Calculated properties

| Crystal | System | Functional | Remark | C_Q (e²qQ/h) of ⁶⁷Zn [MHz] | Asymmetry parameter of the nuclear quadrupole interaction |
|---|---|---|---|---|---|
| amorphous InGaZnO4 | Zn atom (bonded to 4 O; 3.93 Å from the defect) at an O vacancy holding one H (charge +1; as H on metal; the missing O was bonded to 1 Ga and 3 Zn; nearest metals Zn at 1.8 Å, Zn at 1.9 Å, Zn at 2.6 Å, Ga at 3.0 Å and In at 3.4 Å) | r²SCAN | such values missed their lab check; a learned potential made the glass | -12.7 | 0.83 |